Computed values

* Sr2Zr3O8 [C2/m], substitutional Sc on the Zr site (site 2 of 2), 1 of 6 replaced: DFT-PBEsol energy of substitution 2.6 eV
* Ni2Se3S [C2/m], 2D sheet, thickness 1 layer: r2SCAN+rVV10 conduction band minimum below the vacuum level 5.1 eV
* Zr3IrRhNiAl3 [P3], neutral Al-site vacancy, supercell size: 27 atoms, reference: pure elements: PET-OMat-S (machine-learned potential) defect formation enthalpy ΔHf 2.4 eV
* TiTaCo2 [P4/mmm]: DFT-r2SCAN ΔHf -0.2 eV per atom
* Hf3Zr6N [Cmc21], (010) facet, film 8.4 angstroms in thickness: DFT (LDA) (remark: doubtful: it includes the strain energy of another functional's geometry) E_surf 1.9 J/m²
* Ir3TeS [R3]: DFT-r2SCAN average DOS within approximately ±0.4 eV of the Fermi level 0.654 states/eV per atom, E_mix (ref. Ir3Te2 and Ir3S2, both R32) 25.22 meV per atom
* Sc4PdNi3 [R-3m], (10-10) surface, 6.5 Å film: DFT-HSE06 E_vac − EF 3.3 eV
* CaAg2 [Imma], substitutional Y on the Ca site, 1 of 8 replaced: DFT (LDA) (remark: doubtful: it includes the strain energy of another functional's geometry) energy of substitution 0.0 eV
* BeZnSe2 [Cm], neutral Cu interstitial, 32-atom cell, from the pure elements: DFT-r2SCAN defect formation enthalpy ΔHf 3.4 eV
* MoGeSi [P4/nmm], neutral Si-site vacancy, supercell size: 24 atoms, reference: pure elements: MS1 (remark: doubtful: it includes the strain energy of another functional's geometry) defect formation enthalpy ΔHf 2.6 eV
* CaLa2ThN4 [I4/mmm], substitutional Lu on the Th site, 1 of 4 replaced: DFT-PBEsol energy of substitution 1.2 eV
* SrRhGe2Si [I4mm], neutral Rh-site vacancy, simulation box of 45 atoms: DFT-r2SCAN average DOS within approximately ±0.4 eV of the Fermi level 0.341 states/eV per atom
* H2NiC2N4 [Pnnm], substitutional Sb on the Ni site, 1 of 4 replaced: DFT-HSE06 calculated occupied-unoccupied gap 0.574 eV, total magnetization of the cell 5 μB, highest spin magnetic moment among all atomic sites 1.703 μB
* Ba2Au3Ge [Pmm2], neutral Ge-on-Au antisite defect (next to 1 Au and 2 Ge), simulation box of 24 atoms: vdW-DF3-opt2 average DOS within approximately ±0.4 eV of the Fermi level 0.529 states/eV per atom
* lithium cyanide [Pnma], (110) facet, film 10.1 angstroms in thickness: PBEsol+D3 conduction band minimum below the vacuum level 2.0 eV
* K2PuCl6 [C2/m]: LC-ωPBE calculated widest gap in the density of states around EF 8.940 eV, calculated occupied-unoccupied gap 8.940 eV, highest spin magnetic moment among all atomic sites 3.917 μB
* InB3P2As2 [Amm2]: r2SCAN+SOC average DOS within approximately ±0.4 eV of the Fermi level 0.037 states/eV per atom
* Heusler ScCu2Ga [Fm-3m], Hf substituting for Sc, 1 in 8: BLYP average DOS within approximately ±0.4 eV of the Fermi level 0.326 states/eV per atom
* Sn5HgSe6 [C2/m], neutral Sn-site vacancy (site 1 of 3), simulation box of 36 atoms: DFT-PBEsol average DOS within approximately ±0.4 eV of the Fermi level 0.347 states/eV per atom
* Sc6IrO12 [R-3], neutral interstitial H atom, supercell size: 38 atoms, reference: pure elements: OFR2 (remark: doubtful: it includes the strain energy of another functional's geometry) defect formation enthalpy ΔHf -0.7 eV
* CaMg2Au2 [P4/mmm], neutral Mg-on-Au antisite defect, supercell size: 30 atoms, reference: pure elements: DFT-PBEsol defect formation enthalpy ΔHf 1.4 eV
* Ag2InGaTe4 [I-42m], (100) facet, film 12.5 angstroms in thickness: PET-OMat-S (machine-learned potential) E_surf 0.4 J/m²
* K2ScSbTe4 [P2/m], neutral Sc-on-Sb antisite defect, simulation box of 32 atoms: TASK calculated widest gap in the density of states around EF 2.029 eV, calculated occupied-unoccupied gap 2.029 eV
* BaNi2Si, (100)-cut slab, ca. 10 Å thick, outermost barium exchanged for calcium: DFT-HSE06 calculated band gap 0.0 eV
* WMoAl2N4 [P3m1], (11-20) facet, film 7.5 angstroms in thickness: PET-MAD-S 1.6 (machine-learned potential) E_surf 1.8 J/m²
* alpha-tellurium(IV) oxide [P41212]: DFT-HSE06 calculated widest gap in the density of states around EF 4.162 eV, calculated occupied-unoccupied gap 4.162 eV [measured: optical gap = 3.75 eV (α)]
* Sc4IrCoNi2 [R-3m]: DFT-r2SCAN cell length a 4.462 Å, c 21.85 Å, density ρ 7.250 g/cm3, average nearest-neighbor distance 2.696 Å, minimum atomic pair distance r_min 2.689 Å
* Cu2MoSe4, substitutional W on the Mo site in a sheet, 1 of 4 replaced: vdW-DF3-opt1 ionization potential (IP) 5.3 eV
* In2GaSe2S [P3m1], neutral In-site vacancy (next to 1 Ga and 3 S), simulation box of 36 atoms: HSE06+D3(BJ) calculated widest gap in the density of states around EF 0.810 eV, calculated occupied-unoccupied gap 0.000 eV
* YZnRhGe2 [I-4m2], (100) facet, film 4.0 angstroms in thickness: DFT (LDA) average DOS within approximately ±0.2 eV of the Fermi level 0.508 states/eV per atom
* ScV3B8 [P6/mmm]: DFT-HSE06 average DOS within approximately ±0.4 eV of the Fermi level 0.246 states/eV per atom
* Hf3Zn3N [Fd-3m], substitutional Sb on the Hf site, 1 of 12 replaced: DFT-PBEsol energy of substitution 2.7 eV